Calculated properties

With RPBE//rev-vdW-DF2, we obtain for the reaction Ti(N(CH3)2)3(NH3)(Cp)* → Ti(N(CH3)2)2(NH3)(Cp)* + N(CH3)2* on N/Ti-terminated TiN(100) (remark: only an estimate, as no saddle converged) an activation energy (Ea) relative to the adsorbed reactant state of 1.21 eV.
Calculations on the RuF dissociation step (RuF(a) → Ru(a) + F(a)) on Ru(0001) with an existing boron adlayer of 23.6 atoms/nm² (1.02 nm² cell) with rev-vdW-DF2 (remark: this method missed its lab check on clean surfaces' barriers; the layer has a lower arrangement that the search missed; the search may have missed a lower arrangement of the layer; only an estimate, as no saddle converged; the top lies below the separated reactants or products) yield an activation energy (Ea) relative to the adsorbed reactant state of -0.01 eV and a change in transition-state energy from the clean surface, with both energies relative to the gas of -2.30 eV.
With rev-vdW-DF2, we obtain for the reaction SiH3SiH2* → SiH3* + SiH2* on Si/Ti-terminated C54-TiSi2(131) (axes a < b < c) (remark: this method missed its lab check; an adsorbate has partly split) an activation energy (Ea) relative to the adsorbed reactant state of 0.06 eV.
Calculations on CCHCCHCO* → CHCCHC* + CO* on Rh(111) with r2SCAN+rVV10//rev-vdW-DF2 (remark: the same calculation in rev-vdW-DF2 missed its lab check; the slab's lower magnetic state isn't used) yield an activation energy (Ea) relative to the adsorbed reactant state of 0.93 eV.
Calculations on *NH2 → *NH + *H on the Al/Sc-terminated Al3Sc(111) facet with r2SCAN+rVV10//rev-vdW-DF2 (remark: the same calculation in rev-vdW-DF2 missed its lab check) yield an activation energy (Ea) relative to the adsorbed reactant state of 1.01 eV.
Calculations on the reaction Ta((CH3)3CN)(N(CH3)2)(NH)* → Ta((CH3)3CN)(HN(CH3)2)N* on N-terminated ε-TaN(10-11) with r2SCAN+rVV10//rev-vdW-DF2 (remark: the same calculation in rev-vdW-DF2 missed its lab check) yield an activation energy (Ea) relative to the adsorbed reactant state of 1.68 eV.
Calculations on the reaction Mo(C6H6)2* → Mo(cyclo[CCHCHCHCHCH])(C6H6)* + H* on Mo(110) precovered with 11.4 H per nm² (1.75 nm² cell) with RPBE//rev-vdW-DF2 (remark: the barrier may be too high, as the path starts above the reactants' lowest state; the reactant is unbound in this method, so this means little) yield an activation energy (Ea) relative to the adsorbed reactant state of 0.52 eV.
With rev-vdW-DF2, we obtain for the reaction Al(iPr-amd)(C2H5)* → Al(C2H5)* + iPr-amd* on Al-terminated θ-CuAl2(001) (iPr-amd: N,N'-diisopropylacetamidinate) (remark: this method missed its lab check; DFT didn't follow the whole path) an activation energy (Ea) relative to the adsorbed reactant state of 1.06 eV.
With RPBE//rev-vdW-DF2, we obtain for the reaction C2H2(a) → CHC(a) + H(a) on Al-terminated γ-TiAl(110) an activation energy (Ea) relative to the adsorbed reactant state of 0.57 eV and a transition-state level on the energy profile, with the gas-phase reactant as zero of -1.31 eV.
With optB88-vdW//rev-vdW-DF2, we obtain for the reaction CoCp(CO)2* → Co(CO)2* + (Cp)* on Co/Si-terminated CoSi2(110) (remark: the same calculation in rev-vdW-DF2 missed its lab check; it probably has a faster way to split) an activation energy (Ea) relative to the adsorbed reactant state of 0.29 eV and a transition-state level on the energy profile, with the gas-phase reactant as zero of -1.53 eV.
Calculations on the elementary step Al(iPr-MeAMD)(C2H5)2* → Al(C2H5)2* + iPr-MeAMD* over NiAl(110) with mixed Al/Ni termination (iPr-amd: N,N'-diisopropylacetamidinate) with r2SCAN+rVV10//rev-vdW-DF2 (remark: the same calculation in rev-vdW-DF2 missed its lab check; a much lower path may exist; DFT didn't follow the whole path) yield an activation energy (Ea) relative to the adsorbed reactant state of 1.03 eV and a transition-state level on the energy profile, with the gas-phase reactant as zero of 0.04 eV.
With optB88-vdW//rev-vdW-DF2, we obtain for CO2(ads) → CO(ads) + O(ads) on hexagonal MoSi2(10-11) (Si termination) (remark: the same calculation in rev-vdW-DF2 missed its lab check) an activation energy (Ea) relative to the adsorbed reactant state of 0.27 eV and a transition-state level on the energy profile, with the gas-phase reactant as zero of -0.34 eV.
Calculations on the reaction Ir(acac)(CO)* → Ir(acac)* + CO* on Al/Ir-terminated IrAl(110) (acac: acetylacetonate) with r2SCAN+rVV10//rev-vdW-DF2 (remark: the same calculation in rev-vdW-DF2 missed its lab check; the barrier may be far too high, as the path may not begin at the reactant's lowest pose) yield an activation energy (Ea) relative to the adsorbed reactant state of 0.84 eV.
With rev-vdW-DF2, we obtain for detachment of CH2CCH2 from surface-bound Ir(CH2CCH2), with both CH2CCH2 and Ir staying adsorbed, on Ir(111) (remark: this method missed its lab check) an activation energy (Ea) relative to the adsorbed reactant state of 0.57 eV.
With optB88-vdW//rev-vdW-DF2, we obtain for C2H2* → 2 CH* on Si-terminated NbSi2(10-12) (remark: the same calculation in rev-vdW-DF2 missed its lab check) an activation energy (Ea) relative to the adsorbed reactant state of 0.82 eV and a transition-state level on the energy profile, with the gas-phase reactant as zero of -1.79 eV.